{"compound": "monoclinic FeBaN₃(010) slab", "space_group": "C2/m, no. 12", "system": "4.4 Å film", "method": "DFT-HSE06", "ionization potential (IP) [eV]": 2.93}
{"compound": "CsLiCd3O4", "space_group": "Cm", "system": "(010) surface, 5.6 Å film", "method": "DFT-r2SCAN", "ionization potential (IP) [eV]": 4.58}
{"compound": "tetragonal AgNa₂PO₄(100) slab", "space_group": "I4̄2m, no. 121", "system": "12.1 Å film", "method": "DFT-HSE06", "ionization potential (IP) [eV]": 5.68}
{"compound": "monoclinic Bi₂Sb₂S₃Te₃", "space_group": "P2/m, no. 10", "system": "2D form, 2 layers", "method": "HSE06+D3", "ionization potential (IP) [eV]": 5.27}
{"compound": "Sb2STe2", "system": "sheet", "method": "rSCAN", "remark": "doubtful", "ionization potential (IP) [eV]": 5.63}
{"compound": "trigonal HgGeS(112̄0) slab", "space_group": "P3m1, no. 156", "system": "5.3 Å film", "method": "DFT-r2SCAN", "ionization potential (IP) [eV]": 5.56}
{"compound": "rhombohedral ordered PbS₀.₂Te₀.₈(112̄0) slab", "space_group": "R3̄m, no. 166", "system": "9.0 Å film", "method": "vdW-DF3-opt1", "ionization potential (IP) [eV]": 4.92}
{"compound": "BiSb₃SeTe₅", "system": "neutral Te vacancy (site 2 of 5) in a sheet, 20-atom cell", "method": "DFT (LDA)", "remark": "doubtful", "ionization potential (IP) [eV]": 4.68}